Ti5Sn3O in P6_3/mcm
functional: DFT-PBEsol
G-modulus: 75 GPa
Young's modulus: 188 GPa

rock-salt MnO in Fm-3m
functional: r2SCAN+U
B_0: 161 GPa
measured: bulk modulus = 149 GPa (300 K, adiabatic, isotropic average)

MgV3O7 in Pnma
functional: Boltzmann equation in r2SCAN+U
wave-like tunneling fraction of the lattice thermal conductivity at 300 K from the Boltzmann transport equation with r2SCAN+U: 28.38 %
average phonon linewidth-to-frequency ratio at 300 K from the Boltzmann transport equation with r2SCAN+U: 4.23 %

La6N5 in P-3m1
functional: r2SCAN+rVV10
formation energy per atom: -1.47 eV/atom